DFT results

- Y4Te3Se3S (space group #5): HSE06 computed VBM–CBM gap 2.18 eV
- Ru5Pb3 (space group #65): r2SCAN computed VBM–CBM gap 0.00 eV